crystal, symmetry, functional, remark, energy of mixing from Pt2SSe3 and Pt2TeSe3 in the P2/m structure [meV/atom]
Pt4TeSSe6, "Pm, #6", PET-MAD-S 1.6 (machine-learned potential), doubtful: it includes the strain energy of another functional's geometry, 6.082